Computed values

[DFT (r2SCAN)] amorphous InGaZnO4 (cooled at 3 K/ps), Zn atom (bonded to 4 O; 3.77 Å from the defect) at interstitial H (charge -1; as a hydroxyl; nearest metals Ga at 2.4 Å, Zn at 2.5 Å, Zn at 2.9 Å, Zn at 2.9 Å and Ga at 3.1 Å) (remark: such values missed their lab check; a learned potential made the glass; metals trap two of the electrons, and in HSE06 such forms are almost never as stable as charge +1): ⁶⁷Zn quadrupole coupling C_Q (eQV_zz/h) = -23.7 MHz, asymmetry parameter η of the electric field gradient tensor = 0.79